Task: estimate the DFT-PBE result for the (110) surface of TaNi₂ (I4/mmm, #139) (11.2 Å film).
Answer: density of electronic states g(E) within roughly 0.2 eV on either side of the Fermi level 0.583 states/eV per atom

Task: estimate the PBE+D3(BJ) result for As_Se (site 3 of 6) in HfSn₃S₂Se₆ (P3m1, #156) (1 in 18).
Answer: a-axis length 3.772 Å, c 23.55 Å, mean distance between the dopant and its 3 nearest neighbours 2.690 Å and change in average atomic volume -1.558 %

Q: What does DFT-PBEsol give for Al_Si (site 2 of 6) in Si₆GeCSn₄ (Pm, #6) (8.33% Al) (remark: doubtful)?
A: The density of electronic states g(E) within roughly 0.4 eV on either side of the Fermi level is 0.220 states/eV per atom.

Task: estimate the PET-OMat-S (machine-learned potential) result for Li2Zn2PAs (R3m).
Answer: bulk modulus 59 GPa

Task: estimate the DFT (LDA) result for S_Se in WVSe₂Te₂ (P6̄m2, #187) (1 in 8).
Answer: density of electronic states g(E) within roughly 0.4 eV on either side of the Fermi level 0.410 states/eV per atom, DOS spin polarization near EF -16.95 %, total spin magnetic moment of the cell 2.848 μ_B and maximum local spin moment 0.770 μ_B

Q: What does DFT-PBE give for C_N in rock-salt yttrium(III) nitride (Fm3̄m, #225) (1 in 16)?
A: The a-axis length is 4.916 Å, the mean distance between the dopant and its 6 nearest neighbours is 2.480 Å and the change in average atomic volume is 0.702 %.

Task: estimate the DFT-PBEsol result for Cs₂Pd₃Se₄ (Fmmm, #69).
Answer: enthalpy of formation -0.74 eV/atom

Q: What does hybrid DFT (HSE06) give for a two-dimensional structure of InGaSeTe (R3m, #160) (3 layers)?
A: The theoretical minimum direct band gap is 0.767 eV.